HSE gives a substitutional aluminum impurity at the titanium site in anatase titania in I41/amd (net spin 1 μB at charge 0 and 0 μB at charge -1) (remark: the same atoms are lower as another defect; the host also self-traps holes; from an extrapolated curve; such barriers missed their lab check, and real ones can be far lower) a classical capture barrier from the configuration-coordinate curves (hole capture at charge -1) of 0.04 eV and a Marcus capture barrier (hole capture at charge -1) of 0.06 eV. HSE gives Si on Hf's site next to interstitial O in HfZrO4 in Pc (polar orthorhombic phase, Hf and Zr in alternate (001) planes, charge +1, spin 1/2, about C1 symmetry, nucleus: O with 1 Si at 1.88 Å, 1 Hf at 2.09 Å and 1 Zr at 2.19 Å, 2.43 Å from the atom with the most spin) (remark: this charge is never the stable one) a principal ¹⁷O hyperfine value (smallest in size) of 3.03 MHz, a principal ¹⁷O hyperfine value (middle in size) of 3.23 MHz, a principal ¹⁷O hyperfine value (largest in size) of -12.1 MHz and a core-polarization part of the isotropic ¹⁷O hyperfine coupling of 3.87 MHz. HSE06 on r2SCAN geometries predicts that an O atom (bonded to 2 In and 2 Zn at 2.00 to 2.34 Å) in amorphous multicomponent oxide with In, Ga and Zn cations in a mole ratio of 1:1:4 (defect-free, quenched sample 5) (remark: such values missed their lab check; a learned potential made the glass) has a quadrupole coupling C_Q of ¹⁷O of -1.07 MHz. PBEsol on HSE06 geometries gives Mg on Hf's site next to Ta on Hf's site in HfO2 in Pca21 (charge -2, spin 1/2, about C1 symmetry, nucleus: O with 2 Hf at 2.04 to 2.11 Å and 1 Ta at 2.13 Å, 2.13 Å from the atom with the most spin) (remark: the electron may be partly the host's own) an isotropic ¹⁷O hyperfine coupling a of -3.06 MHz, an axial ¹⁷O hyperfine coupling b (A∥ = a + 2b) of -3.31 MHz, a quadrupole coupling eQVzz/h of ¹⁷O of 2.06 MHz and a net spin on the atom (in its Voronoi cell) of 0.043 electrons. RPBE//rev-vdW-DF2 gives CH3NC adsorbed on the Al/Ru-terminated RuAl(110) surface (remark: the same calculation in rev-vdW-DF2 missed its lab check) a formation energy (against CH4(g), NH3(g) and H2(g)) of 2.73 eV. LAK on r2SCAN geometries gives an O atom (bonded to 1 In and 2 Ga; 4.00 Å from the defect) at interstitial H (charge -1; as H on metal; nearest metals Zn at 1.6 Å, Ga at 2.9 Å, In at 3.0 Å, Zn at 3.0 Å and In at 3.5 Å) in amorphous multicomponent oxide with In, Ga and Zn cations in a mole ratio of 2:1:2 (remark: such values missed their lab check; a learned potential made the glass; usually not the lowest form at this charge) a quadrupole coupling C_Q of ¹⁷O of 4.59 MHz. binary-encounter-Bethe (BEB) theory on G0W0 levels//ωB97X-D3(BJ) predicts that gaseous MoCp(NH2) (name: amido(cyclopentadienyl)molybdenum) (remark: not checked against measurements) has an electron-impact ionization rate coefficient (Maxwellian electrons, kT = 2 eV) of 2.6e-15 m³/s, an electron-impact ionization rate coefficient (Maxwellian electrons, kT = 3 eV) of 1.2e-14 m³/s, an electron-impact ionization rate coefficient (Maxwellian electrons, kT = 5 eV) of 5.1e-14 m³/s and an electron-impact ionization rate coefficient (Maxwellian electrons, kT = 10 eV) of 2e-13 m³/s. ωB97M-V//ωB97X-D3(BJ) predicts that the gas-phase dissociation PH(NEtMe)2⁺ → PH(NEtMe) + NEtMe⁺ (rearranged) (remark: not checked against measurements) has a dissociation energy at 0 K of 0.81 eV.